Simulation summary

one excess Ni atom in hydrogenated a-SiCN at 21 at.% H, total charge +3, EF halfway between the band edges, sample mean over cells with the metal at each cell's lowest-energy site / HSE06 on r²SCAN geometries (remark: not checked against measurements; the glass is a bond-switching model; the guest binds to a flaw of the glass in some cells; the glass settled further in some cells; charge or spin leaves the guest in some cells; this method may prefer other sites) / solution energy referenced to the isolated Ni atom -0.03 eV
molybdenum in #229, pair of an off-centre F in a vacant Mo site and a substitutional S on the Mo site, 108-site supercell, pair separation 2.67 Å, lattice-site separation 2.73 Å, no common host neighbors, F coordinated by 4 Mo / PBEsol on rescaled r²SCAN geometries (remark: the same calculation in r2SCAN missed its lab check on indium's pairs in Cu and Ag; may include binding to the vacancy beside F) / binding energy (positive for attraction) 1.109 eV
β-silicon nitride in #176, carbon incorporated on the silicon sublattice next to germanium incorporated on the silicon sublattice (C(Si)–Ge(Si)), charge -1, spin 1/2, about C1 symmetry, nucleus: Si with 4 N at 1.72 to 1.74 Å, 2.49 Å from the atom with the most spin / PBEsol on HSE06 geometries (remark: the isotropic part lacks core polarization) / ²⁹Si isotropic hf coupling (Axx + Ayy + Azz)/3 -61.5 MHz / A_dip(²⁹Si) (A∥ = A_iso + 2A_dip) -3.22 MHz
gaseous SeMe(tBu)⁻, doublet, in loosely held pieces, anion of: (tert-butyl)(methyl)selenium / ωB97X-D3(BJ) (remark: the ion is at best metastable) / shortest Se–C distance 1.966 Å
aqueous conversion of [WF3(OH)2(H2O)]⁻ (octahedral, triplet) to [WOF3(H2O)2]⁻ (octahedral, singlet), water gained or lost referenced to the liquid / LC-ωPBE-D3(BJ)/SMD//B3LYP-D4 with no outer waters (remark: not checked against measurements; a species may have a lower form) / standard Gibbs energy difference (products − reactants) at 25 °C 76.1 kJ/mol
Si(001)-(2×1) slab with the remaining surface sites passivated by hydrogen, band of the symmetric Ge-H stretch of GeH2 bonded to two Ge (one mode per cell) at the reacting site after the step Ge2H6(g) → Ge2H5* + H* (at the two atoms of one dimer (bare Ge and bare Ge)), in-plane cell area of 2.4 nm² / PBEsol (remark: the product may have lower forms) / mean bond distance of the stretching bonds 1.540 Å
the gas-phase reaction Al(CH3CH(CH3)O)(CH3)2 + B(OH)(OSiH3)2 → Al(OB(OSiH3)2)(CH3)2 + CH3CH(CH3)OH, second reactant: a molecular model of boron's hydroxyl; surface modeled: silica / PW6B95-D3(BJ)//ωB97X-D3(BJ) (remark: not checked against measurements; the new group bends back onto the metal, which a surface may not allow) / ΔrH(298 K) -31.7 kJ/mol
substitutional C on the Si site near the SiO2/4H-SiC(11-20) interface, 2.1 Å into the amorphous SiO2 from interface 2, at a site bonded to 4 O, Fermi level at the VBM of 4H-SiC, against graphite and Si / r2SCAN (remark: one site in one model; not checked against measurements) / E^f (q = +1) 6.79 eV / E^f (q = 0) 7.49 eV
zirconium mononitride in #225, Si_Zr at the (111) CTB with a cation twin plane / PBEsol on r²SCAN geometries (remark: not checked against measurements; the reference site may not be converged; a lower structure may be missing) / segregation energy at the site closest to the fault plane (negative = bound) 0.746 eV / minimum segregation energy among sites near the fault, negative if attractive -0.152 eV
Al/Ru-terminated RuAl(110) with adsorbed RuH2(PF3)4 / RPBE//rev-vdW-DF2 (remark: the same calculation in rev-vdW-DF2 missed its lab check; a pose with a barely broken bond is lower; some starts fell apart, so it may be short-lived) / chemisorption or physisorption energy (negative if bound) 0.35 eV / formation energy referenced to solid Ru and gas-phase HF, PH3 and H2 -5.38 eV
reaction Mo(PF3)6* → Mo(PF3)5* + PF3* on Si-terminated tetragonal MoSi2(112) precovered with 3.6 I per nm², in-plane cell area 1.65 nm² / RPBE//rev-vdW-DF2 (remark: the surface itself rearranges; only an estimate, as no saddle converged) / saddle-point energy with respect to the gaseous reactant 5.62 eV / change in transition-state energy from the clean surface, with both energies relative to the gas 3.65 eV
tetragonal rutile stannic oxide, niobium incorporated on the tin sublattice next to a tin-site vacancy (Nb(Sn)–V(Sn)), charge -2, spin 1/2, about C1 symmetry, nucleus: Sn with 6 O at 2.06 to 2.07 Å, 3.56 Å from the atom with the most spin / HSE06 / integrated spin magnetization in the atom's Voronoi volume -0.001 electrons / Ns↑ − Ns↓ in the atom's PAW sphere -0.001 electrons / p-projected spin magnetization within the atom's PAW sphere -0.001 electrons
SiO2 film on Si3N4, Si atom (bonded to 2 O at 1.60 to 1.62 Å and 2 N at 1.67 to 1.80 Å; bonded to the added O; 0.8 Å into the amorphous Si3N4 from the interface) at a Si dangling bond (backed by two N and one O) with added O (charge -1; 0.1 Å into the amorphous Si3N4 from the interface) in a stack / PBEsol ΔSCF on HSE06 geometries (remark: atoms' shifts narrowly missed their lab check; one small model of the interface; a lower structure may be missing; the frozen core made Si's shifts 12% too large in test molecules) / Si 2p core-level shift (CLS) referenced to the same atom in the defect-free cell 0.16 eV / Si 2p core-level shift in the initial-state approximation, with respect to the same atom in the absence of the defect 0.09 eV / final-state term of ΔEB(Si 2p) relative to the same atom in the defect-free model 0.07 eV
amorphous In-Ga oxide (In:Ga = 1:1), O atom (neighbours Ga at 1.87 Å (which has 4 O), In at 2.00 Å (4 O), In at 2.25 Å (5 O); 2.16 Å from the defect) at an O vacancy (charge +2; the missing O was bonded to 3 In and 1 Ga; nearest metals In at 2.3 Å, Ga at 2.4 Å, In at 2.6 Å, In at 2.8 Å and In at 3.8 Å) / HSE06 on r²SCAN geometries (remark: such values missed their lab check; a learned potential made the glass) / C_Q(¹⁷O) 7.18 MHz / electric field gradient asymmetry parameter 0.29
4H-silicon carbide, oxygen incorporated on the carbon sublattice next to a silicon antisite on the carbon site (O(C)–Si(C)), 4H polytype, charge 0, on the C site with 4 Si at 1.89 Å, atom: C with 4 Si at 1.91 to 1.92 Å, 3.1 Å from the defect / r²SCAN ΔSCF (remark: such values missed their lab check) / C 1s BE shift referenced to the same crystallographic site in the pristine host 0.34 eV / C 1s core-level binding energy shift relative to the average over C sites in the perfect crystal 0.32 eV / initial-state component of the carbon 1s XPS chemical shift, referenced to the same crystallographic site in the defect-free host 0.40 eV / final-state contribution to the C 1s core-level shift relative to the same site in the perfect crystal -0.06 eV
clean GaN(10-10) slab, surface N atom (bonded to 3 Ga, and to Al of the adsorbate; 0.1 Å above the adsorbate-free surface's top heavy atom) beside reacted AlMe2(OiPr) (split into C4H10AlO (on Ga and N) and CH3 (on Ga)), adsorbed at an areal density of 1.01/nm² / r²SCAN on r²SCAN+rVV10 geometries (remark: other products may be lower) / Bader atomic charge q(N) in the electronic ground state -1.70 e / Bader charge on N in the core-hole state, including the charge of the hole -1.40 e
a single W adatom on Ta(110) with Ag in a quarter of its top layer / PBEsol (remark: not checked against measurements; the added element's arrangement is assumed) / Ea for hopping along the fast-diffusion direction 1.318 eV / E_exch, barrier for swapping with a top-layer atom 0.733 eV
In_S point defect in suspended monolayer 1T-SnS2 / r²SCAN+rVV10 (remark: a further charge may be stable) / favoured charge state q for EF in the middle of the gap 1 e
TiSi2O6 glass, reaction Si-O + NH3 → Si-NH2 + H-O of one molecule with one Si-O bond, one site chosen for a low-lying TS, bond length 1.66 Å, attacked Si neighbors: 4 O, leaving O neighbors: 1 Si + 1 Ti, Si–O–Ti angle: 142° / r²SCAN+rVV10 (remark: barely checked against measurements; a learned potential made the glass; other bonds change too; probably about 0.2 eV too low, to judge by coupled cluster on molecules; the search is unsure in glasses with a metal; the highest of 2 saddles; counted from a lower form of the glass) / TS energy (relative to the isolated molecule and bare glass) -0.17 eV
fluorine-terminated m-HfO2(001) with a bridging F density of 7.6 nm⁻², O atom (bonded to H and C, and to Hf of the surface; donating an H bond to O) of intact adsorbed EtOH, adsorbed at an areal density of 0.95/nm² / r²SCAN ΔSCF on r²SCAN+rVV10 geometries (remark: not checked against measurements; one of several forms of this termination; the surface is metastable, as it has a lower form) / O 1s core-electron binding-energy shift with respect to O bonded to H and C in gaseous C2H5OH 0.36 eV / initial-state part of the O 1s shift (relative to O bonded to H and C in gaseous EtOH) 2.26 eV / final-state (screening) part of the O 1s shift (relative to O bonded to H and C in gaseous EtOH) -1.90 eV
amorphous In-Zn-O with In:Zn = 2:1, O atom (bonded to 3 In; 3.54 Å from the defect) at interstitial H (charge +1; as a hydroxyl; nearest metals In at 2.6 Å, In at 2.6 Å, In at 2.9 Å, In at 3.4 Å and In at 3.5 Å) / HSE06 on r²SCAN geometries (remark: such values missed their lab check; a learned potential made the glass) / C_Q(¹⁷O) -3.04 MHz
the reaction Ni(CH2CHCH2)2(g) + 4 SiH4(g) → NiSi2(s) + 2 SiH3CH2CHCH2(g) + 5 H2(g) / optB88-vdW//rev-vdW-DF2 (remark: this method missed its lab check, putting depositions too far uphill) / reaction energy (electronic) -2.37 eV / reaction free energy at 200 °C with each gas at 1 bar -3.54 eV / reaction free energy at 300 °C with each gas at 1 bar -3.77 eV / reaction free energy at 400 °C with each gas at 1 bar -4.01 eV
acid hydrolysis of the Si–O bond in the SiO2 cluster model Si(OH)F2-OSiH3 by aqueous H3O⁺, 2 extra explicit H2O, [etchant] = 1 M, associative pathway / ωB97M-V/SMD//B3LYP-D4 (remark: this method missed its lab check; probably too high, as the hydronium must stay beside the bond) / Gibbs free energy barrier at 25 °C (largest rise from the reactants or any preceding minimum) 76.6 kJ/mol / log10(k_Eyring/s⁻¹) per bond at 25 °C with 1 mol/L etchant -0.6 / log10 of the dilute-limit bimolecular TST rate constant per bond in M⁻¹ s⁻¹ at 25 °C -0.6
magnesia, scandium incorporated on the magnesium sublattice next to titanium incorporated on the magnesium sublattice (Sc(Mg)–Ti(Mg)), energetically preferred configuration in each charge state / DD-r²SCAN (remark: the supercell may bias an open shell's anisotropy; not checked against measurements) / minimum principal component of the elastic dipole tensor for q = 0 (positive = expansive) 6.1 eV / intermediate eigenvalue of the elastic dipole tensor in charge state 0 (positive for lattice expansion) 11.2 eV / largest principal value of the elastic dipole tensor in charge state 0 (positive for lattice expansion) 13.5 eV